1. C7H3F2N [P21/m]: PBEsol0 computed minimum vertical band gap 5.238 eV
2. Nb3VO8 [Pmmm, #47], uniaxially strained by -2.4% along [100]: GGA-PBEsol (remark: doubtful) volume 11.2 Å³ per atom
3. Ca3Ag3BiP2 [P-6]: r²SCAN heat of formation -0.75 eV atom⁻¹
4. W2CoAg4Cu [P4/mmm, #123]: SevenNet-0 (machine-learned potential) bulk elastic modulus 141 GPa
5. Au5Li4 [I4/mmm, #139]: GGA-PBEsol density of states within about 0.2 eV of the Fermi energy 0.334 states/eV per atom
6. TiW2Mn [P4/nmm], +2.4% biaxial strain in the (001) plane, other dimensions held: GGA-PBEsol density of states within about 0.2 eV of the Fermi energy 0.575 states/eV per atom, strain energy 28.72 meV atom⁻¹, average in-plane stress (tensile positive) 12.92 GPa
7. In2Al2P3Sb [R3m, #160]: GGA-PBEsol volume 24.8 Å³ per atom
8. Ni5Cu [P-6m2, #187], -1.5% (0001) biaxial strain: LDA volume 10.0 Å³ per atom
9. LaRuPtSi2 [P4/nmm]: SevenNet-l3i5 (machine-learned potential) bulk elastic modulus 145 GPa
10. Ni2PdSn2 [P3m1, #156], +1.5% (0001) biaxial strain, out-of-plane dimension fixed: HSE density of states within about 0.2 eV of the Fermi energy 0.329 states/eV per atom
11. La3Al4Ge2 [C2/m, #12]: HSE (remark: without LO-TO splitting) highest-frequency Γ mode without LO–TO splitting 432 cm^-1
12. Ir6NiRu [Cmmm, #65], +2.4% (001) biaxial strain, out-of-plane dimension fixed: r²SCAN (remark: doubtful: the average over energy may be far from the value at the Fermi level itself, and can even change the other way) density of states within about 0.2 eV of the Fermi energy 1.152 states/eV per atom
13. Rb3SbF6 [R3, #146]: HSE lattice parameter a 6.870 Å, lattice parameter c 15.75 Å, density 3.809 g/cm^3, avg. NN distance rNN 2.351 Å, d_min(F–first shell) 2.059 Å, largest F–ligand distance in the first coordination shell 2.319 Å
14. Ba3As2S8 [P-3m1], +1.5% biaxial strain in the (0001) plane: HSE E_onset (α = 10 μm⁻¹) 3.992 eV, reflectivity R(λ = 589 nm) 15.83 %, index of refraction at 589 nm 2.322, imaginary part of the refractive index at 589 nm 0.000, index of refraction at 193 nm 2.860, imaginary part of the refractive index at 193 nm 1.291
15. ZnGa2SnO6 [R3, #146], uniaxially strained by +3% along [11-20], zero transverse strain: PET-MAD-S 1.6 (machine-learned potential) strain energy 9.650 meV atom⁻¹, applied uniaxial stress (σ > 0 for tension) 9.597 GPa
16. La4NiO8 [Cmmm, #65]: GW (G0W0 from r2SCAN) computed minimum vertical band gap 2.430 eV
17. Ta3WS6 [R3, #146]: PET-OMat-S (machine-learned potential) volume 17.8 Å³ per atom
18. Ag3HfBr7 [Cm]: GGA-PBEsol hole effective mass mh* harmonically averaged over directions 1.541 m₀
19. Zr4O2SbS [P-6m2, #187]: HSE density of states within about 0.2 eV of the Fermi energy 0.370 states/eV per atom
20. 2H-TaS2 [P63/mmc, #194], uniaxially strained by +2.4% along [1-100]: HSEsol+SOC computed band gap 0.00 eV
21. Sc2Co3Si [P63/mmc]: GGA-PBEsol bulk elastic modulus 171 GPa
22. In3Te4 [R-3m, #166]: HSE06+D3(BJ) density of states within about 0.2 eV of the Fermi energy 0.185 states/eV per atom
23. Al5GaP5As [Pmm2, #25], +4.5% [001]/[010] shear strain: GLLB-SC electron effective mass 0.34 m₀
24. Hf4CrC2N3 [I4mm]: HSEsol (remark: not the ground state) net magnetization 0.27 μ_B/atom